Simulation summary

crystal & system & functional & remark & ¹⁷O NMR quadrupolar coupling parameter C_Q [MHz] & EFG asymmetry parameter η \\
\hline
low-density amorphous InGaZnO$_4$ (5.24 g/cm³) & O atom (of a hydroxyl; neighbours In at 2.18 Å (which has 3 O), In at 2.38 Å (6 O), In at 2.42 Å (5 O); H at 0.969 Å; 0.97 Å from the defect) at interstitial H (charge -1; as a hydroxyl; nearest metals Ga at 2.6 Å, In at 2.7 Å, In at 2.7 Å, In at 2.9 Å and Zn at 3.0 Å) & DFT-r2SCAN & such values missed their lab check; a learned potential made the glass; metals trap two of the electrons, and in HSE06 such forms are almost never as stable as charge +1; includes a lasting rearrangement of the glass & -6.47 & 0.51 \\